DFT results

We ran r²SCAN on heavily nitrogen-doped 3C-SiC (F-43m, doping concentration 1.8×10²¹ cm⁻³, 3.7% Si-site substitution) (ordered neutral dopants, r2SCAN lattice parameters of the pristine host, site symmetry 3m) (remark: not checked against measurements) and found that its average linear lattice expansion if the cell were free to relax is -0.306 %, its solute lattice expansion coefficient (linear strain per solute number density) is -1.71 Å3 and its theoretical E_g(strained) − E_g(unstrained) for the dopant-induced lattice strain alone is -0.006 eV.